LDA gives Rb2N2O3Se3 (Pm) (remark: doubtful: it includes the strain energy of another functional's geometry) a formation energy from the elements of -0.60 eV atom⁻¹.
rev-vdW-DF2 predicts that I incorporated on the Te sublattice in NbWS3Te (P3m1) (+0.8% biaxial strain in the (0001) plane (indexed on the ordered cell), 1 in 4) (remark: doubtful) has an electronic density of states near the Fermi level (within about 0.4 eV) of 0.332 states/eV per atom.
As measured, NaCl (rock salt, Fm-3m) has an electron affinity of 0.5 eV (single crystal, from lowering of Na work function at Na colloids in NaCl, photoconductivity versus photoemission threshold). PBE gives rock-salt NaCl(110) (Fm-3m) (slab thickness = 18.1 Å) an electron affinity of 1.94 eV.
LDA gives a neutral Te monovacancy (next to 3 Y) in Ge2Y2Te5 (P-3m1) (simulation box of 36 atoms) (remark: doubtful) a total magnetic moment per cell of 0.000 μ_B.
MACE-MPA-0+D3(BJ) (machine-learned potential) predicts that NaLi2Sb (P63mc) has a speed of sound (shear waves, polycrystal) of 2.566 km s⁻¹ and a Debye characteristic temperature from elastic data of 304.6 K.
PBE+D3(BJ) predicts that P substituting for O (site 2 of 6) in MgCdZn6O8 (Cm) (1 in 16) (remark: doubtful) has a total magnetic moment per cell of 0.333 μ_B and a maximum site-projected spin moment of 0.201 μ_B.
PBEsol predicts that In4NPAs2 (R3m) has an electronic density of states near the Fermi level (within about 0.4 eV) of 0.090 states/eV per atom.
vdW-DF-cx gives Cu incorporated on the Li sublattice in LiFeP (P4/nmm) (with 25% copper) an electronic density of states near the Fermi level (within about 0.4 eV) of 0.590 states/eV per atom.
PBE gives Zn incorporated on the Ga sublattice in In2GaAlSb4 (Pmm2) (1-in-4 replacement) a calculated widest band gap in the vicinity of the Fermi level of 0.222 eV and a calculated ε(lowest unoccupied) − ε(highest occupied) of 0.000 eV.
LAK predicts that the (10-10) surface of wurtzite MgS (P63mc) (3.5 Å film) has a γ_surf of 0.51 J/m^2.
r²SCAN gives CsCl-type TiRu(110) (slab thickness = 12.9 Å) an avg. NN distance rNN of 2.608 angstrom, a film thickness measured between the outermost atomic centers of 10.88 angstrom and a minimum nearest-neighbour distance of 2.520 angstrom.
LAK predicts that Fe3Ni5 (Amm2) has a magnetization M of 1.53 μB/atom.
LDA gives MoRuCoPtSi8 (P2/m) (remark: doubtful: the cell and its end members may not have kept one structure) a mixing enthalpy with respect to P2/m Ru2CoPtSi8 and P2/m Mo2CoPtSi8 of 26.10 meV/atom.
PBEsol predicts that 2H-tungsten(IV) telluride has a calculated lowest direct band-gap energy E_dir of 0.974 eV.
PET-OMAD-S (machine-learned potential) predicts that WMoN2(100) (Imm2) (slab thickness = 7.2 Å) has a γ_surf of 2.02 J/m^2.
Experimentally, bulk CuGaSe2 (chalcopyrite, I-42d) has a band gap of 1.7 eV (298 K). LDA gives the (110) surface of chalcopyrite CuGaSe2 (I-42d) (3.9 Å film) a calculated VBM–CBM gap of 1.87 eV.